Simulation summary

We ran r²SCAN on PdCsO<sub>6</sub>Br [#149] and found that its softest optical mode frequency at q = 0 (negative if unstable) is 52.24 cm⁻¹, its orientationally averaged electronic relative permittivity ε<sub>r</sub>,∞ is 4.413 and its zero-frequency electronic refractive index (directional average) is 2.101.